DFT results

Task: estimate the PBEsol result for NaRhSe$_{2}$ [P$\bar{3}$m1, trigonal].
Answer: formation energy -0.71 eV/atom